Mg2SeI2, neutral Se vacancy in a sheet, 35-atom cell; MS2; ionisation energy: 4.86 eV
H2P2ZrO6, F replacing O (F_O) in a sheet, 1 of 18 replaced; r2SCAN meta-GGA (remark: doubtful); ionisation energy: 1.84 eV
MoCoSi (space group F-43m), (110) surface plane, d_slab = 7.8 Å; DFT-LDA; ionisation energy: 4.78 eV
CuInS2 (space group Pnma), (100) surface, 19.2 Å film; PBEsol+D3; ionisation energy: 5.73 eV; vs measured: CuInS2 (I-42d): ionisation energy = 5.05 eV
RaPo3 (space group P4/mbm), (100) surface plane, d_slab = 12.3 Å; r2SCAN meta-GGA; ionisation energy: 4.82 eV
Sc4GaN5 (space group Immm), (010) surface, 8.9 Å film; r2SCAN meta-GGA; ionisation energy: 3.96 eV
In2Ga3PAs4 (space group Imm2), (100) surface plane, d_slab = 8.2 Å; HSEsol; ionisation energy: 5.43 eV
CdCl2-type cobaltous chloride, 2D sheet, 1-layer-thick film; HSE06 hybrid DFT; ionisation energy: 8.15 eV
CdO (space group I4/m), (101) surface, 10.4 Å film; GGA-PBEsol; ionisation energy: 5.77 eV
calcium pyroselenite (space group C2/c), (001) surface plane, d_slab = 5.4 Å; HISS; ionisation energy: 7.77 eV
alpha-sodium monouranate, (100) surface plane, d_slab = 5.7 Å; HSE06 hybrid DFT; ionisation energy: 6.43 eV
CeH2P2O6, 2D sheet; GAM; ionisation energy: 6.67 eV